Simulation summary

RPBE//rev-vdW-DF2 gives Ni(acac)* → Ni* + acac* on the Ni/Si-terminated NiSi(111) surface (acac: acetylacetonate) (remark: no saddle was found on the path) a top of the proposed energy profile, referenced to the adsorbed reactant of 0.08 eV.